r²SCAN on HSE06 geometries run on β-silicon nitride (P63/m), phosphorus–magnesium defect pair (P_Si–Mg_Si), charge +1, spin 1, about C1 symmetry, nucleus: Si with 4 N at 1.72 to 1.74 Å, 1.74 Å from the atom with the most spin finished: net spin on the atom (in its Voronoi cell) = -0.002 electrons
ωB97X-D3(BJ) run on first-order saddle point on the gas-phase ligand-exchange pathway from SiH2ClCH3 + SiH4 to SiH3Cl + SiH3CH3, on the singlet potential energy surface finished: Si-C distance (forming bond) = 2.06 Å, Si-C Mayer bond order (forming bond) = 0.63
RPBE at r²SCAN's lattice run on monoclinic zirconia, fluorine–silicon defect pair (F_i–Si_Zr), charge -1, C1 symmetry, local vibrational mode: the highest of 4, shared by the defect's Si and F (remark: its lab check passed, but had no case like this) finished: harmonic wavenumber = 1042 cm-1
ωB97M-V/SMD//B3LYP-D4 run on H2O2(aq) + Ga(OH)2(NHGaF2(H2O))(H2O)(aq) → GaF2(OOH)(H2O)(aq) + Ga(OH)2(NH2)(H2O)(aq), 1 M in pure H2O, no dissociation, no explicit solvent waters (remark: checked against only a few measurements) finished: Gibbs energy of reaction at 25 °C = 13.2 kJ/mol, electronic energy of reaction = 28.9 kJ/mol
r²SCAN on r²SCAN+rVV10 geometries run on Ir(111), with a quarter layer of O in fcc hollows (2×2), Si atom (in Br2Si; bonded to 2 Br, and to O and Ir of the surface) of reacted SiBr4 (split into Br2Si (on Ir and O) and 2 × Br (on Ir)), coverage 0.98 per nm² (remark: other products may be lower) finished: Bader charge of Si (ground state) = 2.40 e, Bader charge of Si (with the core hole, counting its charge) = 1.52 e, adsorbate's gain of Bader electrons with the core hole (which overstates the charge transfer) = 1.35
PBEsol ΔSCF on r²SCAN+rVV10 geometries run on OH-terminated bixbyite In2O3(111) with a bridging OH density of 3.4 nm⁻², Ti atom (in C9H21O3Ti; bonded to 3 O, and to O of the surface) of the adsorbed product of the step O-H* + Ti(OiPr)4 → O-Ti(OiPr)3* + iPrOH, adsorbed at a surface density of 0.56 × 10¹⁴ per cm² (remark: its lab check passed, but had no case like this; its calibration, in a metal, may not carry over; the product may have lower forms; less sure for a transition metal in a compound) finished: core-level Ti 2p3/2 binding energy (from the vacuum level of the adsorbate-free surface, calibrated to one measured line) = 461.10 eV
r²SCAN ΔSCF run on amorphous In-Zn mixed oxide with a molar In-to-Zn ratio of 1:1, In atom (neighbours O at 2.04, 2.08, 2.09 and 2.16 Å; nearest metal Zn at 3.06 Å; 2.76 Å from the defect) at interstitial H (charge +1; as a hydroxyl; nearest metals In at 2.6 Å, In at 2.6 Å, In at 2.8 Å, Zn at 2.9 Å and Zn at 3.1 Å) (remark: not checked against measurements; a learned potential made the glass; without the cell's charged background, about 0.2 eV higher per unit of positive charge) finished: core-level In 3d binding-energy shift (relative to its element's mean in the defect-free film) = 0.49 eV
RPBE//rev-vdW-DF2 run on the reaction CpH* → (Cp)* + H* on Rh(100) (remark: not checked against measurements) finished: reaction energy (each species adsorbed separately) = -0.64 eV
PBEsol run on Re (P63/mmc), in tension along [2-1-10], other stresses relaxed (remark: the same calculation in r2SCAN missed its lab check; in r2SCAN the structure is unstable, or nearly so, even before it's strained; the structure may change to another form before the highest stress; earlier instabilities weren't tested) finished: ideal tensile strength (first peak of the true stress) = 23.1 GPa
LDA run on polar orthorhombic (Pca21) ZrO2 with Zn on 3.12% of the cation sites and compensating vacancies on 1.56% of the O sites, clamped to the polar phase's (001) plane at +2% biaxial strain, in its own lowest orientation, one quasi-random Zr31ZnO63 cell (remark: not checked against measurements) finished: energy relative to the polar Pca21 film = -12.5 meV per formula unit
ωB97M-V/C-PCM//B3LYP-D4 run on Si(OH)F2-GeH3 + H2O2 reaction in water (Si–Ge bond oxidation, cluster model of SiGe), 3 extra explicit H2O, [etchant] = 1 M, multistep oxidation pathway (remark: this method missed its lab check; the change with temperature is unreliable; ωB97M-V's barriers for Ge and SiGe are far above those from measured etch rates) finished: log10 of the Eyring rate per bond in s⁻¹ (80 °C, 1 mol/L of etchant) = 0.0
r²SCAN+rVV10//rev-vdW-DF2 run on the reaction Zr(CH3O)(MeCp)2(CH3)* + H* → Zr(CH3O)(MeCp)(CH3)* + MeCpH* on Si-terminated ZrSi2(021) (axes c < a < b), MeCpH: 1-methylcyclopentadiene (remark: this method puts whole depositions too far uphill) finished: reaction energy (each species adsorbed separately) = -0.52 eV
HSE06-D3(BJ)//r²SCAN+rVV10 with a CCSD(T) cluster correction run on H/Ge(111) at a coverage of one H on every top-layer Ge atom, etch step (*Ge)GeH2Cl + HF(g) → *GeH + GeH2ClF(g) (HF breaking the last Ge-Ge back bond), periodic slab with a lateral area of 1.25 nm² (remark: not checked against measurements) finished: adsorption energy before reaction (negative if bound) = -0.23 eV, reaction energy (from the separated reactants to the separated products) = 0.24 eV, reaction energy (from the separated reactants to the adsorbed products, before desorption) = 0.00 eV, desorption energy of the gaseous product = 0.24 eV
r²SCAN ΔSCF on r²SCAN+rVV10 geometries run on amorphous Si2N2O with 1.7 NH2, 3.4 OH and 3.4 NH per nm², O atom (in HO2; bonded to H and O; accepting an H bond from O, donating an H bond to N) of the adsorbed product of the step NH2* + H2O2 → OOH* + NH3, coverage 0.85 per nm² (remark: its lab check passed, but had no case like this; one small patch, and a learned potential made the glass; the surface is metastable, as it has a lower form; the product may have lower forms) finished: initial-state part of the O 1s shift (relative to the substrate's own line) = 1.83 eV
collision theory for hard spheres 5 Å across run on gas-phase oxidative addition TaHCp2 + Cl2 → TaHCp2Cl2 (remark: not checked against measurements; no saddle was found, and the real rate may be far lower; one step's saddle wasn't found in DFT; needs a change of spin, so may be far slower; may be far slower at low pressure) finished: log10 of an upper bound on the rate constant in cm³ molecule⁻¹ s⁻¹ (100 °C, singlet path, high-pressure limit) = -9.5, log10 of an upper bound on the rate constant in cm³ molecule⁻¹ s⁻¹ (200 °C, singlet path, high-pressure limit) = -9.5, log10 of an upper bound on the rate constant in cm³ molecule⁻¹ s⁻¹ (300 °C, singlet path, high-pressure limit) = -9.4, log10 of an upper bound on the rate constant in cm³ molecule⁻¹ s⁻¹ (400 °C, singlet path, high-pressure limit) = -9.4
r²SCAN on HSE06 geometries run on zinc-blende GaAs (F-43m), Se on As's site next to a vacancy of Ga, charge 0, spin 1, about Cs symmetry, nucleus: Ga with 4 As at 2.44 to 2.47 Å, 2.44 Å from the atom with the most spin, mean of 2 alike (remark: the ground state is unsure; the isotropic part lacks core polarization; in a test radical the isotropic part was over 25% off the all-electron value) finished: isotropic ⁶⁹Ga hyperfine coupling a = -20.4 MHz, axial ⁶⁹Ga hyperfine coupling b (A∥ = a + 2b) = 1.91 MHz
RPBE//rev-vdW-DF2 run on the reaction MoO2Br2* + Al* → MoO2Br* + AlBr* on Mo(321) precovered with 5.4 Al per nm², 1.11 nm² cell (remark: it may split as it lands) finished: activation barrier from the separately adsorbed reactants = 0.28 eV
r2SCAN run on amorphous In-Ga mixed oxide with a molar In-to-Ga ratio of 2:1, O atom (bonded to 2 In and 2 Ga; 2.51 Å from the defect) at interstitial H (charge +1; as a hydroxyl; nearest metals Ga at 2.4 Å, Ga at 2.4 Å, Ga at 2.4 Å, In at 2.8 Å and In at 2.9 Å) (remark: such values missed their lab check; a learned potential made the glass) finished: quadrupole coupling C_Q of ¹⁷O = -1.94 MHz, field-gradient asymmetry η = 0.51
r²SCAN+rVV10 run on amorphous InGaZnO4 with 6.9 OH/nm², reaction O-BCl2* + H2O → O-BCl(OH)* + HCl (co-reactant's ligand exchange; following O-H* + BCl3 → O-BCl2* + HCl; the grafted B is bonded to one O and one OH of the surface), 1.16 nm² slab cell (remark: not checked against measurements; one patch of a glass that a learned potential made; the starting surface has a lower form) finished: reaction energy (from the separated reactants to the separated products, at the best site found) = -0.34 eV
r²SCAN+rVV10 run on 4-atom manganese nucleus on the surface of monolayer MoSe2, most stable isomer lying flat on the surface finished: shortest Mn-Mn distance within the cluster = 2.71 Å, shortest distance to a surface Se atom = 2.58 Å, net Bader charge on the cluster = 1.50 e, net Hirshfeld spin moment on the cluster = 8.7 μB, adhesion energy against the free cluster frozen in this shape (positive if bound) = 2.86 eV
r2SCAN run on Y (yttrium) (P63/mmc), (10-11) face, slab thickness 16.7 Å, relaxed 1×1 surface cell, interlayer spacing at the cut 2.32 Å, Y at a depth of 0.40 Å from the outermost atom (remark: a lower, probably false magnetic state was set aside) finished: outward displacement from the bulk site = -0.08 Å, lateral displacement from the bulk site = 0.05 Å, shortest Y-Y distance = 3.485 Å
rev-vdW-DF2 run on hydroxylated α-Al2O3(0001) surface with 15.3 bridging OH groups per nm², band of the Al-O stretch of OH bonded to two Al and Hf (one mode per cell) at the reacting site before the step O-H* + O-Hf(OH)3* → (O)2Hf(OH)2* + H2O (earlier: HfCl4 binds at O-H and loses Cl as HCl, then H2O replaces the grafted group's Cl with OH, releasing HCl (three times)), lateral cell size 1.4 nm² (remark: such values missed their lab check in r2SCAN+rVV10; less sure, as it couples to atoms that were held) finished: harmonic wavenumber = 643 cm-1
B2GP-PLYP-D3(BJ)//ωB97X-D3(BJ) run on gas-phase dissociation As(NEtMe)2(OH) → As(NEtMe)2 + OH (remark: not checked against measurements) finished: bond dissociation energy at 0 K = 3.63 eV
optB86b-vdW on r²SCAN geometries run on Nb2N (diniobium nitride) (P-31m), rhodium-on-niobium substitution, chemical potentials bounded by the elemental phases or spontaneous vacancy formation, competing compounds not considered (remark: not checked against measurements) finished: solution energy (Nb-rich, Rh from bulk Rh) = 2.13 eV, solution energy (N-rich, Rh from bulk Rh) = 0.55 eV